Computed values

Sr3Se2Te (P-3m1) by PBEsol => harmonic mean of the directional hole effective masses 0.416 m₀, arithmetic mean of the Voigt and Reuss shear moduli 26.35 GPa, Young's modulus E in the Hill approximation 65.27 GPa, elastic stiffness c11 74.38 GPa, elastic stiffness c12 21.25 GPa
W2Se3Te (P-6m2, #187) by rVV10 (remark: doubtful) => harmonic mean of the directional hole effective masses 0.818 m₀
Cd4Mg2SeSTe4 (C2, #5) by MS1 => harmonic mean of the directional hole effective masses 0.433 m₀
YScBi2O8 (P2) by r2SCAN (remark: doubtful) => harmonic mean of the directional hole effective masses 2.498 m₀
Pb2Cl5F (I4mm) by HISS => harmonic mean of the directional hole effective masses 0.799 m₀
HgSiAsH (P3m1) by rev-vdW-DF2 (remark: doubtful) => harmonic mean of the directional hole effective masses 0.253 m₀
LiLuS2 (P-3m1) by r2SCAN => harmonic mean of the directional hole effective masses 0.516 m₀
Si3H12GaN (R3m, #160) by vdW-DF2 (remark: doubtful) => harmonic mean of the directional hole effective masses 3.709 m₀
ReBa2KO6 (Fm-3m, #225) by PBEsol (remark: doubtful) => harmonic mean of the directional hole effective masses 2.465 m₀
SnZn2SiP4 (I-4, #82) by PBEsol => harmonic mean of the directional hole effective masses 0.223 m₀, arithmetic mean of the Voigt and Reuss shear moduli 46.40 GPa, Young's modulus E in the Hill approximation 117.0 GPa, elastic stiffness c11 124.2 GPa, elastic stiffness c12 59.00 GPa, elastic stiffness c13 61.48 GPa
Cu4K3RbO4 (Imm2, #44) by r2SCAN (remark: doubtful) => harmonic mean of the directional hole effective masses 0.755 m₀
Ag2ZnBr4 (I-4) by r2SCAN+SOC => harmonic mean of the directional hole effective masses 1.377 m₀
ZnLi2Br2Cl2 (Cmm2, #35) by vdW-DF-cx (remark: doubtful) => harmonic mean of the directional hole effective masses 1.292 m₀
Al4GaAs4Sb (I-4m2, #119) by mBEEF => harmonic mean of the directional hole effective masses 0.245 m₀
Hf3Te2SH3Br3 (Cm, #8) by rVV10 (remark: doubtful) => harmonic mean of the directional hole effective masses 0.700 m₀
ZrSi4C5 (P3m1) by SCAN+rVV10 (remark: doubtful) => harmonic mean of the directional hole effective masses 0.689 m₀
Zn4SrS5 (C2/m, #12) by PBEsol (remark: doubtful) => harmonic mean of the directional hole effective masses 0.612 m₀
La4Te3SeS3 (C2, #5) by PBEsol (remark: doubtful) => harmonic mean of the directional hole effective masses 1.121 m₀
SnCaTe2 (P4/mmm, #123) by PBEsol (remark: doubtful: the gap is so narrow that the bands may be inverted) => harmonic mean of the directional hole effective masses 0.039 m₀
Ca2NaKF2Br4 (Amm2, #38) by LDA (remark: doubtful) => harmonic mean of the directional hole effective masses 3.799 m₀
PbSn4Te5 (I4, #79) by HISS => harmonic mean of the directional hole effective masses 0.048 m₀
Ga2Al2SbAs3 (Pmm2, #25) by r2SCAN => harmonic mean of the directional hole effective masses 0.181 m₀
Tl2SeBr6 (I4/m) by PBEsol (remark: doubtful) => harmonic mean of the directional hole effective masses 1.085 m₀
In2Li2S3Se (C2, #5) by r2SCAN+SOC => harmonic mean of the directional hole effective masses 0.607 m₀